1. amorphous SiBCN network in which 8% of the atoms are hydrogen (simulation cell Si28B24N54C8H10), reaction B-N + CH3OH → B-OCH3 + H-N of one molecule with one B-N bond, at one 1.43 Å bond picked as typical, with the attacked B bonded to 2 N and 1 C, and the leaving N to 2 B and 1 Si at angles of 107° and 120° to the bond: r²SCAN+rVV10 (remark: the glass is a bond-switching model; this glass's gap and easiest reactions may be those of defects) zero-point correction ΔE_ZPE for the intact molecule adjacent to the bond before reaction (vs. isolated molecule and pristine glass) 0.04 eV
2. a-InGaZnO4, reaction Zn-O + H2S → Zn-SH + H-O of one molecule with one Zn-O bond, at one 1.97 Å bond picked for a low transition state and for a low product, with the attacked Zn bonded to 4 O, and the leaving O to 2 Zn and 2 In at angles of 84°, 113° and 166° to the bond: r²SCAN+rVV10 (remark: a learned potential made the glass; other bonds change too) zero-point correction ΔE_ZPE for the intact molecule adjacent to the bond before reaction (vs. isolated molecule and pristine glass) 0.12 eV
3. densified a-SiO2, reaction Si-O + HCl → Si-Cl + H-O of one molecule with one Si-O bond, at one 1.65 Å bond picked for a low transition state, with the attacked Si bonded to 4 O, and the leaving O to 2 Si at an angle of 116° to the bond: r²SCAN+rVV10 (remark: the glass is a bond-switching model) zero-point correction ΔE_ZPE for the intact molecule adjacent to the bond before reaction (vs. isolated molecule and pristine glass) 0.05 eV, change in zero-point energy on reaction (from the free molecule and the empty glass) 0.14 eV
4. amorphous SiO2 containing one OH for every six silicon atoms (simulated as Si36O75H6), reaction Si-OH + CH3OH → Si-OCH3 + H2O of one molecule with one Si-OH bond, at one 1.61 Å bond picked as typical, with the attacked Si bonded to 4 O, and the leaving O to 1 H and 1 Si at an angle of 127° to the bond: r²SCAN+rVV10 (remark: the glass is a bond-switching model) zero-point correction ΔE_ZPE for the intact molecule adjacent to the bond before reaction (vs. isolated molecule and pristine glass) 0.06 eV, ZPE correction to the reaction energy (relative to the free gas and the empty glass, by-product removed to the gas phase) -0.02 eV
5. hydrogen-free silicon oxycarbide glass with 9 atomic percent carbon (simulated as Si42C10O64), reaction Si-C + HBr → Si-Br + H-C of one molecule with one Si-C bond, at one 1.85 Å bond picked as typical, with the attacked Si bonded to 3 O and 1 C, and the leaving C to 4 Si at angles of 106°, 114° and 122° to the bond: r²SCAN+rVV10 (remark: the glass is a bond-switching model) zero-point correction ΔE_ZPE for the intact molecule adjacent to the bond before reaction (vs. isolated molecule and pristine glass) 0.03 eV, change in zero-point energy on reaction (from the free molecule and the empty glass) 0.16 eV
6. Si22C22O33H66 model of organosilicate glass (SiCOH) with a methyl-to-silicon ratio of 1, reaction Si-O + CH3OH → Si-OCH3 + H-O of one molecule with one Si-O bond, at one 1.63 Å bond picked as typical, with the attacked Si bonded to 3 O and 1 C, and the leaving O to 2 Si at an angle of 130° to the bond: r²SCAN+rVV10 (remark: the glass is a bond-switching model) zero-point correction ΔE_ZPE for the intact molecule adjacent to the bond before reaction (vs. isolated molecule and pristine glass) 0.06 eV, zero-point vibrational energy (ZPVE) correction to the saddle-point energy relative to the free molecule and the gas-free glass -0.03 eV, change in zero-point energy on reaction (from the free molecule and the empty glass) 0.06 eV
7. a-Si:H (10% H, H12Si108 cell), reaction Si-Si + HCl → Si-Cl + H-Si of one molecule with one Si-Si bond, at one 2.33 Å bond picked for a low transition state, with the attacked Si bonded to 4 Si, and the leaving Si to 4 Si at angles of 89°, 111° and 134° to the bond: r²SCAN+rVV10 (remark: a learned potential made the glass; some cells of the glass have a lower form) zero-point correction ΔE_ZPE for the intact molecule adjacent to the bond before reaction (vs. isolated molecule and pristine glass) 0.02 eV, change in zero-point energy on reaction (from the free molecule and the empty glass) 0.05 eV
8. a-Zn2SiO4, reaction Zn-O + H2 → Zn-H + H-O of one molecule with one Zn-O bond, at one 3.4 Å bond picked for a low transition state, with the attacked Zn bonded to 3 O, and the leaving O to 1 Si and 1 Zn at angles of 107° and 120° to the bond: r²SCAN+rVV10 (remark: a learned potential made the glass; other bonds change too; counted from a lower form of the glass) zero-point correction ΔE_ZPE for the intact molecule adjacent to the bond before reaction (vs. isolated molecule and pristine glass) 0.13 eV
9. borophosphosilicate glass with three B and two P to 14 Si (modelled as Si28B6P4O75), reaction B-O + H2S → B-SH + H-O of one molecule with one B-O bond, at one 1.37 Å bond picked for a low transition state, with the attacked B bonded to 3 O, and the leaving O to 1 B and 1 Si at an angle of 118° to the bond: r²SCAN+rVV10 (remark: the glass is a bond-switching model) zero-point correction ΔE_ZPE for the intact molecule adjacent to the bond before reaction (vs. isolated molecule and pristine glass) 0.06 eV
10. amorphous As2Se3, reaction As-Se + NH3 → As-NH2 + H-Se of one molecule with one As-Se bond, at one 2.5 Å bond picked as typical, with the attacked As bonded to 3 Se, and the leaving Se to 2 As at an angle of 88° to the bond: r²SCAN+rVV10 (remark: a learned potential made the glass) zero-point correction ΔE_ZPE for the intact molecule adjacent to the bond before reaction (vs. isolated molecule and pristine glass) 0.11 eV
11. silicon-rich hydrogenated amorphous silicon nitride (SiN:H) with 13% H (modelled as Si52N56H16), reaction Si-Si + H2 → Si-H + H-Si of one molecule with one Si-Si bond, at one 2.43 Å bond picked as typical, with the attacked Si bonded to 1 H, 2 N and 1 Si, and the leaving Si to 3 N and 1 Si at angles of 91°, 98° and 145° to the bond: r²SCAN+rVV10 (remark: the glass is a bond-switching model) zero-point correction ΔE_ZPE for the intact molecule adjacent to the bond before reaction (vs. isolated molecule and pristine glass) 0.08 eV, change in zero-point energy on reaction (from the free molecule and the empty glass) 0.24 eV
12. a-Ta2O5, reaction Ta-O + CH3OH → Ta-OCH3 + H-O of one molecule with one Ta-O bond, at one 1.97 Å bond picked for a low transition state and for a low product, with the attacked Ta bonded to 6 O, and the leaving O to 2 Ta at an angle of 171° to the bond: r²SCAN+rVV10 (remark: a learned potential made the glass; other bonds change too) zero-point correction ΔE_ZPE for the intact molecule adjacent to the bond before reaction (vs. isolated molecule and pristine glass) 0.14 eV
13. a-ZnSnO3, reaction Zn-O + H2 → Zn-H + H-O of one molecule with one Zn-O bond, at one 2.06 Å bond picked as typical, with the attacked Zn bonded to 5 O, and the leaving O to 2 Sn and 2 Zn at angles of 104°, 109° and 110° to the bond: r²SCAN+rVV10 (remark: a learned potential made the glass) zero-point correction ΔE_ZPE for the intact molecule adjacent to the bond before reaction (vs. isolated molecule and pristine glass) 0.17 eV